Computed values

With PET-OMat-S (machine-learned potential), we obtain for tetragonal Ag2Pd3 (P4/mmm, #123) (+1% biaxial strain in the (001) plane) a mean atomic volume of 16.3 Å³/atom.